Simulation summary

When the (001) surface of BiSb7Te12 (C2/m) is calculated with r²SCAN+D4, the VBM depth below vacuum is 5.17 eV. We ran r²SCAN on ordered Mg0.5Hg0.5S(001) surface (P-4m2) and found that its VBM depth below vacuum is 6.31 eV. When NaSb(100) surface (P2_1/c) is calculated with r²SCAN+rVV10, the VBM depth below vacuum is 3.57 eV. We ran r²SCAN on ordered Cd0.2Zn0.8Te0.2Se0.8(100) surface (Imm2) and found that its VBM depth below vacuum is 5.81 eV. When SrLaInO4(210) surface (Pnma) is calculated with r²SCAN, the VBM depth below vacuum is 4.87 eV. We ran r²SCAN+rVV10 on BaCu2GeTe4(110) surface (Ama2) and found that its VBM depth below vacuum is 4.89 eV. We ran r²SCAN+U+rVV10 on La4PtO8(110) surface (C2/m) and found that its VBM depth below vacuum is 3.56 eV. When Li3VO4(010) surface (Pmn2_1) is calculated with r²SCAN, the VBM depth below vacuum is 6.54 eV. When TbBr(0001) surface (R-3m) is calculated with r²SCAN+D4 (remark: 4f levels left out), the VBM depth below vacuum is 4.68 eV. When the (110) surface of Ba2ThO4 (Pbam) is calculated with r²SCAN, the VBM depth below vacuum is 3.04 eV. We ran r²SCAN+rVV10 on PbTb2Te4(100) surface (Pnma) (remark: 4f levels left out) and found that its VBM depth below vacuum is 4.96 eV. When CuCdAlTe3(010) surface (Cc) is calculated with r²SCAN, the VBM depth below vacuum is 4.75 eV. We ran r²SCAN on CaLaFeSnO6(010) surface (Pc) and found that its VBM depth below vacuum is 5.45 eV. When BiInO3(110) surface (Pna2_1) is calculated with r²SCAN, the VBM depth below vacuum is 5.65 eV. We ran r²SCAN+rVV10 on ordered Mg0.2Zn0.8O(11-20) surface (P3m1) and found that its VBM depth below vacuum is 5.89 eV. When Sn2Sb2Te5(0001) surface (P-3m1) is calculated with r²SCAN+rVV10, the VBM depth below vacuum is 4.92 eV. When the (010) surface of ZnWO4 (P2/c) is calculated with r²SCAN, the VBM depth below vacuum is 7.46 eV. When SrCuScTe3(011) surface (Cmcm) is calculated with r²SCAN, the VBM depth below vacuum is 4.80 eV. We ran r²SCAN+rVV10 on the (10-10) surface of RbYTe2 (P63/mmc) and found that its VBM depth below vacuum is 4.34 eV. We ran r²SCAN+rVV10 on Ba3SiO5(100) surface (I4/mcm) and found that its VBM depth below vacuum is 3.48 eV. We ran r²SCAN on monoclinic Ga2S3(010) surface (Cc) and found that its VBM depth below vacuum is 6.32 eV. When Pb2O3(100) surface (P2_1/c) is calculated with r²SCAN+rVV10, the VBM depth below vacuum is 5.66 eV. We ran r²SCAN+rVV10 on BiRhTe(100) surface (P2_13) and found that its VBM depth below vacuum is 4.73 eV. When the (010) surface of YIn3N4 (Cm) is calculated with r²SCAN, the VBM depth below vacuum is 4.62 eV.